First-principles data

## [Mn(C$_3$H$_2$O$_4$)(H$_2$O)$_4$]⁺(aq), octahedral, quintet, ligand bound by 2 carboxyl O; ligand, in any protonation state: malonate
ωB97M-V/SMD//B3LYP-D4 with no outer waters results
partial charge on Mn from IAO population analysis: 1.71 e
IAO charge on the malonate ligand: -1.24 e
average IAO charge per water ligand: 0.13 e
maximum hydrogen IAO charge: 0.454 e
spin density condensed to the manganese atom: 3.88

## adsorbate-free Nb(110) surface, ordered monolayer of the carboxylic acid C9H18O2 (R-COOH → RCOO* + ½ H2, R = octyl)
r²SCAN+rVV10 on rev-vdW-DF2 geometries results
remark: this kind of calculation missed its lab check; at one density or more, a carboxylate has bent over, and binds through its carbon too
molecular areal density of lowest energy per molecule (candidates 3.72, 4.34 and 5.21): 3.72 molecules/nm²

## polar orthorhombic (Pca21) ZrO$_2$ with Sc on 6.25% of the cation sites and W on 3.12% of the cation sites, σ = 0, Zr$_{29}$Sc$_2$WO$_{64}$ SQS (one configuration), monodomain, direction 1 = longest axis, direction 3 = +P defined from the fluorite structure
GGA-PBEsol results
remark: not checked against measurements
piezoelectric charge constant d33: -2.6 pm/V
piezoelectric charge constant d31: -3.7 pm/V
piezoelectric charge constant d32: -2.9 pm/V
piezoelectric charge constant d15: -3.9 pm/V
piezoelectric charge constant d24: 9.5 pm/V
d$_{33,f}$ with in-plane substrate clamping, along c: -4.64 pm/V

## β-Si$_3$N$_4$(0001) surface with 6.0 NH$_2$ and 6.0 NH groups per nm², Cl atom (in a molecule with no bond to the surface; bonded to Hf; one of 2 alike) of intact adsorbed HfCp2Cl2, adsorption density 0.67 nm⁻²
r²SCAN on r²SCAN+rVV10 geometries results
Bader atomic charge q(Cl) in the electronic ground state: -0.66 e
net Bader charge of the core-ionized chlorine atom, core-hole charge included: 0.06 e
Bader electrons gained by the adsorbate upon core-hole creation (overestimates the charge transfer): 0.05
range (max − min) of Cl 2p3/2 shifts over like atoms in the initial-state approximation: 0.17 eV

## rhodium segregated at the Cu(111)∥Ru(0001) coincidence interface, A = 0.72 nm² per solute, coincidence lattice of 13:12 surface meshes, azimuthal rotation 16.1°, Ru strained by -2.7% and -2.7%
GGA-PBEsol results
remark: the same calculation in r2SCAN missed its lab check; an idealized interface, with no sites tried inside the Ru; the conductor would break within itself first
Rice-Wang change in cleavage work per impurity atom (negative when embrittling), impurity left on the Ru side of the cleaved interface: 1.11 eV

## AlN(10-10) passivated with one OH group on every outermost Al and one H atom on every outermost N, band of the bend of OH bonded to Al (mixed with the Al-O stretch of OH bonded to Al; 4 modes per cell) at the reacting site before the step O-H* + HfCl4 → O-HfCl3* + HCl, A$_{cell}$ = 0.9 nm²
rev-vdW-DF2 results
intensity-weighted band centre (harmonic): 828 cm⁻¹

## 6-layer stack of BN in Ab Bc Ca Ab Ca Ab stacking, stacking listed bottom to top, anions in uppercase
HSE06 on r²SCAN+rVV10 geometries results
remark: not checked against measurements
fraction of the VBM probability density in layer 6 from the bottom: 0.00 %
CBM energy at the M point referenced to the top-surface vacuum level: -0.906 eV
share of the CBM partial charge density in layer 1 from the bottom: 3 %
share of the CBM partial charge density in layer 2 from the bottom: 13 %
share of the CBM partial charge density in layer 3 from the bottom: 26 %
share of the CBM partial charge density in layer 4 from the bottom: 43 %

## initially bare α-MoO$_3$(010) with 5.4 × 10¹⁴ O atoms/cm² each replaced by 2 Cl, A = 1.29 nm² per surface cell
HSE06//r²SCAN+rVV10 results
remark: a rebuilt layer, which a real surface needn't reach; the slab may be too thin
E$_{HOMO}$ of the slab's top half (vs. vacuum level): -8.57 eV
CBM of the slab's upper half vs. vacuum: -6.11 eV

## H_1 on Ru(10-10)
RPBE results
remark: not checked against measurements; the program warned about an electronic state; the slab's magnetism may be an artefact
ΔE$_{ads}$ from the free atom (negative = exothermic): -2.699 eV

## SiO2 on Si(001) under 1.5% biaxial tension, O atom (bonded to 2 Si at 1.63 to 1.70 Å with an angle of 148°; 2.2 Å from the defect's centre; 1.8 Å into the Si from the interface) at a Si vacancy (charge 0; 2.1 Å into the Si from the interface) in a stack
r²SCAN ΔSCF on HSE06 geometries results
remark: atoms' shifts narrowly missed their lab check; one small model of the interface; atoms move off their sites
O 1s core-level shift relative to the same atom in the defect-free structure: -0.56 eV

## reaction Ti(CH3CH(CH3)O)2* + H* → Ti(CH3CH(CH3)O)* + CH3CH(CH3)OH* on Si/Ti-terminated C54-TiSi2(131) (axes a < b < c)
RPBE//rev-vdW-DF2 results
remark: this method puts whole depositions too far uphill
reaction energy with each species adsorbed separately: 1.44 eV

## amorphous InGaZnO$_4$ with a surface OH density of 6.9 nm⁻², band of the bend of OH bonded to Ga and In (the highest in wavenumber of 4 such; one mode per cell) at the reacting site before the step O-H* + O-AlCl2* → (O)2AlCl* + HCl (earlier: AlCl3 monomer binds at O-H and loses Cl as HCl), A$_{cell}$ = 1.2 nm²
r²SCAN+rVV10 results
remark: not checked against measurements; one small patch, and a learned potential made the glass; other bonds also changed, which the equation doesn't show
absolute IR intensity A per cell (E-field perpendicular to the surface): 5.8 km/mol

## rutile SnO$_2$(110) hydroxylated to 4.7 terminal OH and 4.7 bridging OH per nm², surface O atom (bonded to H and Sn, and to Zn of the adsorbate; donating an H bond to O; 0.1 Å above the adsorbate-free surface's top heavy atom) beside the adsorbed product of the step O-ZnEt* + H2O → O-Zn(OH)* + C2H6 (earlier: ZnEt2 binds at O-H and loses Et as C2H6), adsorption density 0.78 nm⁻²
r²SCAN ΔSCF on r²SCAN+rVV10 geometries results
remark: its lab check passed, but had no case like this; the product may have lower forms
O 1s BE (vs. E$_{vac}$ of the adsorbate-free surface, one-point calibration to experiment): 537.12 eV
O 1s core-level shift with respect to the substrate line: 1.12 eV
O 1s XPS shift due to initial-state effects, measured from the substrate's own peak: 0.09 eV
final-state component of the O 1s CLS (referenced to the substrate line): 1.03 eV

## α-cristobalite SiO$_2$(101) with 4.9 single Si-OH groups per nm², reaction O-AlMe2* + O3 → O-AlMe(OOOMe)* (oxidant's insertion; following O-H* + AlMe3 → O-AlMe2* + CH4; the grafted Al is bonded to one O and one OH of the surface), lateral cell area of 1.63 nm²
rev-vdW-DF2//r²SCAN+rVV10 results
remark: not checked against measurements; a barrierless path may exist; a lower path may exist; one determinant describes ozone poorly; the surface has already gained unpaired spins
activation barrier from the adsorbed state: 0.04 eV
E$_a$,overall (largest energy increase from any state to a later one): 0.04 eV

## Si$_3$H$_8$ adsorbed on Co/Si-terminated CoSi(100) precovered with 3.2 Me-amd per nm², 1.56 nm² cell, Me-amd: N,N'-dimethylacetamidinate
optB88-vdW//rev-vdW-DF2 results
remark: the same calculation in rev-vdW-DF2 missed its lab check on clean surfaces; it may split as it lands; an adsorbate has partly split; an adsorbed state may be short-lived; the layer has a lower arrangement that the search missed; the clean surface's cell may differ in width
change in adsorbate binding energy from the clean surface (positive = weakened, negative = strengthened): 2.28 eV

## In-Zn-O in the amorphous phase (In:Zn at. ratio 1:2), O atom (bonded to 1 In and 3 Zn; 3.62 Å from the defect) at an O vacancy (charge 0; the missing O was bonded to 3 In and 2 Zn; nearest metals Zn at 1.6 Å, In at 1.9 Å, In at 2.4 Å, Zn at 2.4 Å and In at 2.7 Å)
HSE06 on r²SCAN geometries results
remark: such values missed their lab check; a learned potential made the glass; includes a lasting rearrangement of the glass
¹⁷O quadrupole coupling constant (C_Q): 3.43 MHz